{"formula": "ZnHgO2", "sg": "C2/c", "case": "-4.5% biaxial strain in the (001) plane", "xc": "GGA-PBEsol", "lowest zone-center optical phonon frequency (negative if imaginary) [cm-1]": 42.44}
{"formula": "Al2S3", "sg": "R-3c", "case": "at 4 GPa", "expt.": "Al2S3 (γ, R-3c) at ambient pressure: density = 2.36 g/cm³", "xc": "r²SCAN", "lattice parameter along the a axis [Å]": 5.972, "lattice parameter c [Å]": 16.17, "density [g cm⁻³]": 2.995, "average nearest-neighbour interatomic distance [Å]": 2.347, "⟨dNN⟩ (Al site, 6-fold coordination) [Å]": 2.389}
{"formula": "La₂NiZn", "sg": "Amm2", "xc": "HSE", "remark": "without LO-TO splitting", "top zone-centre optical mode [cm-1]": 178}
{"formula": "ZrTaSi₂", "sg": "P2₁/m", "xc": "r²SCAN", "density [g cm⁻³]": 8.378, "average nearest-neighbour interatomic distance [Å]": 2.544, "lattice parameter along the a axis [Å]": 5.150, "b [Å]": 3.778, "lattice parameter c [Å]": 6.693, "conventional unit cell angle β [°]": 91.47}